| Formula | System | Method | Remark | C_Q(⁷¹Ga) [MHz] |
|---|---|---|---|---|
| amorphous InGaZnO4 with a low mass density of 4.75 g cm⁻³ | Ga atom (bonded to 4 O; 3.83 Å from the defect) at interstitial H (charge -1; as H on metal; nearest metals In at 1.7 Å, Zn at 2.8 Å, Ga at 3.6 Å and Ga at 3.8 Å) | LAK on r2SCAN geometries | such values missed their lab check; a learned potential made the glass; usually not the lowest form at this charge | -9.8 |